DFT results

P substituting for Te (site 1 of 4) in Cd5Hg3Se4Te4 in Pm (1 in 8) was studied in r²SCAN, where its substitution energy equals 1.7 eV. Within GGA-PBEsol, a neutral missing Mo atom (next to 8 Mo) in VMo₈ in I4/mmm (27-atom cell) is found to have a density of states within about 0.4 eV of the Fermi energy of 0.701 states/eV per atom. Within AM05, the (11-20) surface of La2RhSe in R-3m (8.2 Å film) is found to have a density of states within about 0.2 eV of the Fermi energy of 0.697 states/eV per atom. Within HSE, a Pt atom occupying a Cu lattice site (next to 5 In and 9 Ni) in Ni₅Cu₃In₄ in P3m1 (1 in 9) is found to have a substitution energy of -0.7 eV. Within GGA-PBEsol, Sb₄As₂Se₂S in C2/m is found to have a density of 5.910 g/cm³, a mean nearest-neighbour distance of 2.753 angstrom, a unit cell dimension a of 13.57 angstrom, a b-axis lattice constant of 3.973 angstrom, a c of 9.967 angstrom and a β (conventional cell) of 120.2 degrees. The (010) surface of ZrPdGe in P21/m (5.9 Å film) was studied in r²SCAN, where its calculated electronic band gap equals 0.0 eV. A Bi atom occupying a Ti lattice site (next to 2 C and 4 N) in TiHfCN in Pmm2 (1 in 8) was studied in SCAN+rVV10 (remark: doubtful: it includes the strain energy of another functional's geometry), where its substitution energy equals 7.9 eV. A (110) slab of germanium ditelluride in I4̄2d (20.5 Å film) was studied in HSEsol+SOC, where its IP equals 5.0 eV. A Ge atom occupying a Sn lattice site (9-fold site) in Sr₃Ga₂Sn₃ in P2₁/m (1 in 12) was studied in r²SCAN, where its substitution energy equals 0.2 eV. Within GGA-PBEsol, a neutral In-on-Sc antisite in ScCo2In in P4/mmm (32-atom cell, from the pure elements) is found to have a formation energy E_f of 1.3 eV. Within GGA-PBEsol, a Pt atom occupying a Cu lattice site in AuCuGa₂O₄ in P6̄m2 (1 in 4) is found to have a substitution energy of 1.2 eV. Within r2SCAN+D4, neutral interstitial H in RaGa₂SiSe₆ in P1 (30-atom cell) is found to have a total spin moment m_s of the cell of 1 μB and a highest spin magnetic moment among all atomic sites of 0.342 μB. Within r2SCAN+rVV10, an As atom occupying a Si lattice site in Sc₃Si₂ in P4/mbm (1 in 12) is found to have a substitution energy of -1.1 eV. Y₃Zn₄Al₇ in C2/m was studied in HSE, where its density of states within about 0.4 eV of the Fermi energy equals 0.301 states/eV per atom. A (100) slab of In₃P₂As in C2 (6.3 Å film) was studied in GW (G₀W₀@r2SCAN), where its calculated lowest direct band-gap energy E_dir equals 1.661 eV. La₄SnPb₃O₄ in I4mm was studied in SevenNet-0 (machine-learned potential), where its shear modulus (VRH average) equals 15.01 GPa, its VRH Young's modulus equals 41.03 GPa, its highest phonon frequency at q = 0 for the cell used in the calculation equals 418.7 cm^-1, its LaSnO–LaPbO mixing energy (P4/nmm endmembers as reference) equals 6.404 meV per atom, its Poisson's ratio (Hill) equals 0.366 and its aggregate compressional wave velocity V_P equals 3.068 km/s.